Calculated properties

HF-induced splitting of the Si–N bond in a water-solvated silicon nitride cluster (Si(NH₂)F₂-NH₂), associative attack at 1 molar etchant, with 3 more water molecules included explicitly | DLPNO-CCSD(T)/CBS//B3LYP-D4 plus ωB97M-V/SMD solvation (remark: this method missed its lab check; ωB97M-V's Si-N barriers are far below those from measured etch rates) | effective activation Gibbs energy at 25 °C (maximum rise above the lowest preceding minimum, reactants included) 52.6 kJ/mol | log10(k_Eyring/s⁻¹) per bond at 25 °C with 1 mol/L etchant 3.6